* hexagonal La2O3, Zn replacing La (Zn_La), charge +2, spin 3/2, about C3v symmetry, nucleus: La with 7 O at 2.30 to 2.70 Å, 2.7 Å from the atom with the most spin, mean of 3 alike: PBEsol on HSE06 geometries (remark: a lower, rearranged state exists; the ground state is unsure; the isotropic part lacks core polarization) ¹³⁹La isotropic hyperfine coupling constant -8.93 MHz, anisotropic ¹³⁹La hyperfine coupling constant b (A∥ = a + 2b) 8.22 MHz